Calculated properties

Crystal  Symmetry  System  measured  Method  Remark  Electron effective mass m* [m_e]
C2HCl5  Pnma, #62  uniaxially strained by +0.8% along [001]  -  r2SCAN+D4  -  1.77
CH3Br  P21/c, #14  at the lattice parameters of CH3Cl  -  HSEsol  -  2.35
Br6 Pd1 S2  P-1, #2  -  -  rSCAN  doubtful  1.37
potassium tetratitanate (K2Ti4O9)  C2/m, #12  -  -  GGA-PBEsol  doubtful  2.46
Ba2Sc2O5 (barium scandium oxide)  P21/c, #14  -  -  DFT-LDA  -  0.49
hcp Ar  P63/mmc  -  Ar (solid, Fm-3m): electron mass = 0.45 m_e (from Wannier series of CH3I impurity, impurity exciton spectra)  LDA (VWN)  -  0.60
Rb2SiH6  Fm-3m  -3% biaxial strain in the (111) plane, other dimensions held  -  GGA-PBEsol  -  0.42
SrMoS4 (strontium molybdenum sulfide)  I41/amd, #141  (001) plane strained biaxially by +1.5%  -  r²SCAN  -  0.61
Al2TeS4  C2/m  +4.5% shear strain between [010] and [100]  -  rMS-RPBEl  -  0.48
Hg1 S1 Se2 Zn2  Cmc21, #36  -  -  HSE  -  0.12
COS  R3m  -1% biaxial strain in the (10-10) plane  -  TASK  doubtful  2.95
C10H12P2O8S2  P-1  -  -  DFT-LDA  doubtful  2.68
CsBe2I5 (cesium beryllium iodide)  C2, #5  -  -  r²SCAN  -  0.49
K6Fe2O5 (potassium iron oxide)  Cm, #8  uniaxially strained by +0.8% along [001]  -  r²SCAN  -  0.93
LiAgIn2Se4 (lithium silver indium selenide)  I-4, #82  (100) plane strained biaxially by -1%  -  GLLB-SC  -  0.16
rhombohedral perovskite BiAlO3  -  (10-10) plane strained biaxially by +2%  -  GGA-PBEsol  -  0.38
Bi1 Ge1 Sc1 Te4  -  freestanding sheet, biaxially strained in plane by +1%  -  r²SCAN  -  0.50
MgHg2ZnTe4  P-4m2  -  -  r2SCAN+rVV10+SOC  -  0.06
C1 S14  R-3m, #166  -  -  TM  -  0.67
NaCl  R3m  -3% biaxial strain in the (11-20) plane  -  GGA-PBEsol  -  0.47
ordered GaAs0.875Sb0.125  I-42m, #121  -  -  GGA-PBEsol  doubtful: the gap is so narrow that the bands may be inverted  0.02
Cu2 I6 Te1  R-3, #148  -  -  rVV10  doubtful  0.45
Br3 C1 F3 Ge1  C2/m, #12  4 GPa  -  r2SCAN+rVV10  -  1.32
C6 F4 S4  P21/c, #14  -  -  rVV10  -  1.35